DFT (r2SCAN) run on Cu2CdSnS2Se2 (C2, monoclinic), +0.75% biaxial strain in the (001) plane finished: lowest optical phonon at the zone centre (negative if imaginary) = 54.25 cm⁻¹
hybrid DFT (HSE06) run on TaWV2Ge2 (P4mm, tetragonal) finished: density of states within about 0.2 eV of the Fermi level = 0.493 states/eV per atom
DD-RSH-CAM run on In2P2S2Te5Se (P1, triclinic), +1% uniaxial strain along [010], other dimensions held finished: calculated band gap = 1.57 eV
HSE12s+SOC run on Rb2PtS2 (Immm) finished: calculated band gap = 2.55 eV
DFT (PBEsol) run on ScRhCu2 (P4/mmm, tetragonal) finished: volume = 13.7 Å³/atom
DFT (PBEsol) run on Ba3PCl3 (Pm-3m) (remark: doubtful) finished: static permittivity = 14.6
DFT (r2SCAN) run on TaWB (Cmcm, orthorhombic) finished: density of states within about 0.2 eV of the Fermi level = 0.286 states/eV per atom, Drude plasma energy (mean over directions) = 4.664 eV, resistivity times mean free path, ρλ (mean over directions) = 15.45 10⁻¹⁶ Ω m²
hybrid DFT (HSE06) run on AgTaCl6 (R-3), at 1 GPa finished: calculated band gap = 3.22 eV
hybrid DFT (HSE06) run on Cd2Mg3ZnS2Se4 (P1) finished: volume = 25.4 Å³/atom
hybrid DFT (HSE06) run on Zn2SnSiAs4 (I-42m, tetragonal), +1.6% biaxial strain in the (001) plane, other dimensions held finished: lowest optical phonon at the zone centre (negative if imaginary) = 74.13 cm⁻¹
r2SCAN+rVV10 run on InF (I4/mmm, tetragonal) finished: density = 4.895 g/cm³, mean distance to the nearest neighbour = 2.272 Å, lattice constant a = 3.497 Å, lattice constant c = 14.85 Å, mean distance from the In site to its first shell of neighbours = 2.272 Å
r2SCAN+SOC run on CrO2 (Fm-3m, cubic), on the lattice of WO2 finished: net moment = 0.67 μB/atom; vs measured: unstrained CrO2 (rutile, P42/mnm): saturation moment per atom = 0.67 μB (magnetization)
DFT (PBEsol) run on BaSc2S2Se2 (Cccm, orthorhombic) finished: mean electronic relative permittivity = 5.700, long-wavelength refractive index (mean over directions) = 2.387
PET-MAD-S 1.6 (machine-learned potential) run on SrLaAg2As2 (P-3m1) finished: shear modulus (Hill average) = 30.02 GPa, Young's modulus (Hill average) = 76.83 GPa, elastic constant C11 = 111.2 GPa, elastic constant C12 = 48.54 GPa, elastic constant C13 = 35.89 GPa, elastic constant C33 = 74.75 GPa
DFT (PBEsol) run on Ti4S3O3 (C2) finished: energy of formation = -2.09 eV/atom
DFT (PBEsol) run on LiTaNb2O8 (Cm, monoclinic) finished: transverse speed of sound in a polycrystal = 3.054 km/s, elastic Debye temperature = 430.5 K
optB86b-vdW run on CrRh2Sn (I4/mmm, tetragonal) finished: net moment = 0.00 μB/atom
PET-OMat-S (machine-learned potential) run on PtZn2 (P-3m1, trigonal) finished: volume = 15.2 Å³/atom
hybrid DFT (HSE06) run on Ta4Re (R-3m, rhombohedral) finished: lowest optical phonon at the zone centre (negative if imaginary) = 142.7 cm⁻¹
LMBJ run on Zn2SiO4 (I-42m, tetragonal) finished: calculated smallest direct gap = 5.651 eV; vs measured: Zn2SiO4 (willemite, R-3): band gap = 5.4 eV
SCAN+rVV10 run on MnRuNiAl (F-43m), +1.5% uniaxial strain along [001] finished: density of states within about 0.2 eV of the Fermi level = 0.474 states/eV per atom, mean Fermi velocity = 1.737 10⁵ m/s, spin polarisation near the Fermi level = 82.54 %, largest spin moment on one atom = 3.423 μB, energy relative to the unstrained cell = 1.908 meV/atom, uniaxial stress, positive in tension = 3.307 GPa
HISS+SOC run on Ba2SrIn (P4/mmm, tetragonal) finished: volume = 50.9 Å³/atom
SevenNet-0+D3(BJ) (machine-learned potential) run on Be3PbS3Se (P3m1, trigonal) finished: energy of formation = -0.80 eV/atom
hybrid DFT (HSE06) run on MoW3O8 (Pm-3m) finished: calculated band gap = 1.88 eV
DFT (PBEsol) run on Zn3InAlSe3S3 (P1) finished: volume = 22.6 Å³/atom
DFT (r2SCAN) run on Sc4AlGa3 (Cm), at 5 GPa (remark: without LO-TO splitting) finished: top optical phonon = 366 cm-1
DFT (LDA) run on Pb7S5SeTe (R3m, rhombohedral) finished: volume = 25.8 Å³/atom
DFT (r2SCAN) run on KNaTiF6 (P312) finished: lattice constant a = 5.631 Å, lattice constant c = 5.372 Å, density = 2.521 g/cm³, mean distance to the nearest neighbour = 2.008 Å
DSH run on RbLi2SbBr6 (R-3, rhombohedral), -1.6% biaxial strain in the (0001) plane finished: calculated smallest direct gap = 5.037 eV
SCAN+rVV10 run on PbCdS2 (Amm2, orthorhombic) (remark: doubtful: the gap is so narrow that the bands may be crossed or inverted) finished: calculated smallest direct gap = 1.371 eV
r2SCAN+D3(BJ) run on Hf3STe3Se2 (P1) finished: volume = 28.1 Å³/atom
DFT (r2SCAN) run on Pb3Sn2Se4Te (R3m), +6.75% shear strain between [0001] and [1-100] finished: calculated band gap = 0.32 eV